DFT results

We ran r2SCAN+rVV10+SOC on AgAl4 (space group C2/m) and found that its electronic density of states near the Fermi level (within about 0.4 eV) is 0.336 states/eV per atom.

When Pd2NiTe6 (space group P-31m) is calculated with DFT (PBEsol), the electronic density of states near the Fermi level (within about 0.4 eV) is 0.479 states/eV per atom.

When ordered W0.5Mo0.5 (space group R3) is calculated with r2SCAN-L, the electronic density of states near the Fermi level (within about 0.4 eV) is 0.533 states/eV per atom.

We ran optB88-vdW on ScTe (space group P63/mmc) and found that its electronic density of states near the Fermi level (within about 0.4 eV) is 0.708 states/eV per atom.

When cadmium on the indium site (site 1 of 3) in ordered In0.75Ga0.25P0.5Sb0.5 (space group Pm) (1 in 12) is calculated with TM, the electronic density of states near the Fermi level (within about 0.4 eV) is 0.137 states/eV per atom.

We ran optB86b-vdW on ordered Sn2Cd0.5Hg0.5SeTe2 (space group C2) and found that its electronic density of states near the Fermi level (within about 0.4 eV) is 0.343 states/eV per atom.

We ran DFT (PBEsol) on CaRhGe3 (space group I4mm) and found that its electronic density of states near the Fermi level (within about 0.4 eV) is 0.368 states/eV per atom.

When tin on the selenium site (next to 1 Ti and 2 Zr) in ordered Zr0.5Ti0.5Se2 (space group P2/m) (1 in 16) is calculated with r2SCAN meta-GGA, the electronic density of states near the Fermi level (within about 0.4 eV) is 0.491 states/eV per atom.

We ran r2SCAN+SOC on Ag substituting for Au in Au2ZnGa2 (space group P63/mmc) (1 in 12) and found that its electronic density of states near the Fermi level (within about 0.4 eV) is 0.339 states/eV per atom.

When SnV2S6 (space group C2/m) is calculated with rev-vdW-DF2, the electronic density of states near the Fermi level (within about 0.4 eV) is 0.532 states/eV per atom, the spin polarization near E_F is 6.18 % and the largest atomic spin magnetic moment is 0.421 Bohr magnetons.

When calcium on the zirconium site in Zr4Co7Ge6 (space group Im-3m) (1 in 8) is calculated with DFT (PBEsol) (remark: doubtful: the average over energy may be far from the value at the Fermi level itself, and can even change the other way), the electronic density of states near the Fermi level (within about 0.4 eV) is 0.488 states/eV per atom.

We ran r2SCAN meta-GGA on molybdenum on the titanium site in Ti2Ru (space group I4/mmm) (1 in 18) and found that its electronic density of states near the Fermi level (within about 0.4 eV) is 0.836 states/eV per atom.

When Sr3Pd3Si (space group P-1) is calculated with r2SCAN meta-GGA, the electronic density of states near the Fermi level (within about 0.4 eV) is 0.434 states/eV per atom.

When Mg2Ir3Zn6 (space group C2/m) is calculated with DFT (PBEsol), the electronic density of states near the Fermi level (within about 0.4 eV) is 0.393 states/eV per atom, the arithmetic mean of the Voigt and Reuss shear moduli is 48.34 GPa, the Young's modulus E in the Hill approximation is 130.6 GPa, the Poisson's ratio (Hill) is 0.350, the speed of sound (longitudinal, polycrystalline) is 4.383 km s⁻¹ and the transverse sound velocity v_t of the polycrystalline aggregate is 2.104 km s⁻¹.

When HfZrNiGeSi (space group Cm) is calculated with DFT (PBEsol), the electronic density of states near the Fermi level (within about 0.4 eV) is 0.514 states/eV per atom and the enthalpy of mixing ΔH_mix from the C2/m end members Hf2NiGeSi and Zr2NiGeSi is 0.618 meV per atom.

We ran GFN1-xTB (tight binding) on bismuth on the niobium site in niobium monosulfide (space group P-3m1) (1 in 18) (remark: doubtful: it relaxed to a cell whose proportions differ from the given one's by over 8%) and found that its electronic density of states near the Fermi level (within about 0.4 eV) is 1.609 states/eV per atom.

When arsenic on the sulfur site (site 2 of 8) in ordered Hf0.8Zr0.2S1.6Te0.4 (space group P3m1) (1 in 24) is calculated with HSE06+D3(BJ), the electronic density of states near the Fermi level (within about 0.4 eV) is 0.140 states/eV per atom.

We ran N12 on Ta3Co4Ge2Si2 (space group Immm) and found that its electronic density of states near the Fermi level (within about 0.4 eV) is 0.554 states/eV per atom.

We ran HISS on mercury on the gallium site in HfTi2Ga2 (space group P4/mbm) (6.25% Hg) (remark: doubtful: the cells may differ in a second way, such as a distortion that only some of them made, so their differences needn't come from the stated change) and found that its electronic density of states near the Fermi level (within about 0.4 eV) is 0.610 states/eV per atom.

When cadmium on the silver site (site 2 of 5) in Pd4Ag5Sn3 (space group P3m1) (1 in 20) is calculated with DFT (PBEsol), the electronic density of states near the Fermi level (within about 0.4 eV) is 0.392 states/eV per atom.

When gold on the copper site in CuFeCoGe2 (space group P2/c) (1 in 6) is calculated with HSEsol, the electronic density of states near the Fermi level (within about 0.4 eV) is 0.287 states/eV per atom.

When platinum on the nickel site in ScRh2Ni (space group P4/mmm) (1 in 8) is calculated with rMS-RPBEl, the electronic density of states near the Fermi level (within about 0.4 eV) is 0.954 states/eV per atom.

When V12AlSn3 (space group Fm-3) is calculated with r2SCAN meta-GGA, the electronic density of states near the Fermi level (within about 0.4 eV) is 1.202 states/eV per atom and the enthalpy of mixing ΔH_mix from the Pm-3n end members V3Sn and V3Al is -6.280 meV per atom.

When Ga substituting for Sb in La3Sb (space group Pm-3m) (1 in 8) is calculated with SG4, the electronic density of states near the Fermi level (within about 0.4 eV) is 1.203 states/eV per atom.

We ran DFT (PBEsol) on Nb3Ru (space group P4/mmm) and found that its electronic density of states near the Fermi level (within about 0.4 eV) is 0.623 states/eV per atom.

We ran LAK on Mg2CdY3Cu3 (space group Amm2) and found that its electronic density of states near the Fermi level (within about 0.4 eV) is 0.728 states/eV per atom.

We ran HISS on arsenic on the copper site in cupric oxide (space group P4_2/mmc) (1 in 16) (remark: doubtful: the cells may differ in a second way, such as a distortion that only some of them made, so their differences needn't come from the stated change) and found that its electronic density of states near the Fermi level (within about 0.4 eV) is 0.287 states/eV per atom.

We ran r2SCAN meta-GGA on MoNi2Al (space group P4/mmm) and found that its electronic density of states near the Fermi level (within about 0.4 eV) is 0.738 states/eV per atom.

We ran DFT (PBEsol) on lithium on the copper site (site 1 of 2) in Sr2Cu3O5 (space group Cmmm) (1 in 12) and found that its electronic density of states near the Fermi level (within about 0.4 eV) is 0.245 states/eV per atom.

When a neutral Nb-on-Pd antisite (site 2 of 5) in NbPd14Au (space group P4/mmm) (32-atom cell) is calculated with r2SCAN+SOC, the electronic density of states near the Fermi level (within about 0.4 eV) is 0.865 states/eV per atom.

We ran BEEF-vdW on a neutral Ni vacancy (14-fold site) in YCo4Ni8 (space group C2/m) (26-atom cell) and found that its electronic density of states near the Fermi level (within about 0.4 eV) is 1.361 states/eV per atom, its spin polarization near E_F is -68.11 %, its total magnetization of the cell is 20.06 Bohr magnetons and its largest atomic spin magnetic moment is 1.664 Bohr magnetons.

We ran r2SCAN meta-GGA on Pd substituting for Au (next to 2 In, 4 Mg and 3 Y) in Mg2Y3Au3In (space group Cm) (1 in 9) and found that its electronic density of states near the Fermi level (within about 0.4 eV) is 0.649 states/eV per atom.